Computed values

Q: What does r²SCAN give for Mg2In8Ga in P4/mmm?
A: The energy width ΔE of the hyperbolic window is 0.00 eV and the mean imaginary part of the interband dielectric function from 800 to 2500 nm is 85.

Task: estimate the r2SCAN shifted to the HSE06 gap result for orthorhombic IrF₄ in Fdd2, no. 43.
Answer: calculated absorption onset relative to the band gap 0.11 eV, direct absorption onset at α = 10 μm⁻¹ 1.93 eV, absorption coefficient at 589 nm from direct transitions 37 per μm and theoretical maximum power conversion efficiency of a 0.5 μm thick solar cell from direct absorption 19.9 %

Q: What does r²SCAN give for tetragonal SrPtGa₃ in I4mm, no. 107?
A: The reflectance (λ = 450 nm) is 61 %, the reflectance (λ = 550 nm) is 71 %, the reflectance (λ = 633 nm) is 73 % and the reflectance (λ = 650 nm) is 73 %.

Q: What does r²SCAN give for tetragonal Sr₂MgPd₃Sn₄ in P-4m2, no. 115?
A: The unscreened Drude plasma energy is 4.85 eV, the minimum principal-axis bare plasma energy ħω_p,min is 3.92 eV, the energy of the lowest plasmon mode is 11.99 eV, the plasmonic FOM (−Re ε/Im ε) at 633 nm is 1.1, the solar-weighted absorptance of an optically thick sample is 36 % and the VLT (10 nm film) is 50 %.

Q: What does r²SCAN give for LaMg2Au4Al in R-3m?
A: The partial DOS of La 5d states at EF per eV and La atom is 1.07, the partial DOS of La 4f states at EF per eV and La atom is 0.083, the partial DOS of Au 5d states at EF per eV and Au atom is 0.069 and the partial DOS of Al 3p states at EF per eV and Al atom is 0.45.

Task: estimate the r²SCAN result for hexagonal Cs₂SnGe₃O₉ in P6₃/m, no. 176.
Answer: band gap pressure coefficient 91.2 meV/GPa, calculated band gap volume deformation potential -6.58 eV, calculated rate of change of the minimum vertical gap with the natural logarithm of volume -6.67 eV and bulk modulus under hydrostatic loading 72.2 GPa

Q: What does r2SCAN+rVV10 give for K3Sb2 in C2/c?
A: The reflectance (λ = 450 nm) is 24 %, the reflectance (λ = 550 nm) is 17 %, the reflectance (λ = 633 nm) is 15 % and the reflectance (λ = 650 nm) is 15 %.

Q: What does r²SCAN give for tetragonal YIr₄Sn₆ in I-42m, no. 121?
A: The C11 is 235 GPa, the C12 is 83.1 GPa, the C13 is 87.8 GPa, the C33 is 252 GPa, the C44 is 60.2 GPa and the C66 is 39.2 GPa.